Within HSE, the Si-for-C substitution in the near-interface region of the SiO2/4H-SiC(1-100) stack (5.6 Å into the 4H-SiC from interface 1, at a site bonded to 4 Si) (remark: one site in one model; this method missed its lab check) is found to have a vertical transition level for charge +1 to 0 above the VBM of 4H-SiC of 0.82 eV, a Franck-Condon shift in the final state of the +1 → 0 charge transition of 0.40 eV, a vertical transition level for charge 0 to +1 above the VBM of 4H-SiC of 0.10 eV, a Franck-Condon shift in the final state of the 0 → +1 charge transition of 0.32 eV and a mass-weighted atomic displacement on charge capture or emission, ΔQ (+1/0) of 1.2 amu^½ Å.